DFT results

- HfZrCN [P3m1]: PBEsol E$_f$ -1.32 eV per atom
- ZnReF6 [R-3], O substituting for F, 16.7% O: WC net spin magnetic moment per cell 2 μ_B, maximum atom-resolved spin moment 1.355 μ_B
- ZrGe [Cmcm], neutral Ge interstitial, 24-atom cell: PBEsol density of states within about 0.4 eV of the Fermi energy 0.379 states/eV per atom
- Nb2VCr [C2]: PET-OMat-S (machine-learned potential) (remark: doubtful) Debye temperature from elastic constants 214.7 K
- Sr$_2$VInAl$_2$S$_8$ [P$\bar{4}$2m]: LDA net magnetic moment μ 0.14 μB/atom
- Ni$_7$Ag$_2$ [P$\bar{3}$1m]: PBEsol lattice parameter along the a axis 4.449 Å, length of lattice vector c 6.215 Å
- Ca$_2$MgPd$_3$Sb$_4$ [P$\bar{4}$m2], neutral V$_{\mathrm{Sb}}$ (site 1 of 3), 30-atom supercell, elemental reference states: PET-OMat-S (machine-learned potential) E$_{form}$ 0.74 eV
- In$_6$N$_4$PAs [P3m1]: r2SCAN theoretical occupied-unoccupied gap 0.000 eV